crystal	symmetry	case	method	remark	result	expt.
BiNaO2	C2/c	(001) slab, 4.8 Å thin film	HSE06@PBE	-	calculated band-gap energy 3.63 eV	-
omega-Zr	P6/mmm	(0001) surface, 14.7 Å film	r²SCAN	doubtful: it includes the strain energy of another functional's geometry	surface formation energy 2.18 J/m2	Zr (α (hcp), P63/mmc): mean surface energy = 1.9 J/m²
GeSiO4	C2	(001) slab, 19.0 Å thin film	PBE+D3(BJ)	-	ionization potential (IP) 8.25 eV	-
Nb2CN	P3m1	-	PBEsol	-	density of states within about 0.4 eV of the Fermi energy 0.401 states/eV per atom	-